Calculated properties

Compound & Space group & System & Theory & Calculated widest DOS gap near the Fermi level E$_{F}$ [eV] & Calculated HOMO-LUMO gap [eV] \\
\hline
MgSeO$_{4}$ & Pnma & barium substituting for magnesium, 1 in 8 & DFT-HSE06 & 5.641 & 5.641 \\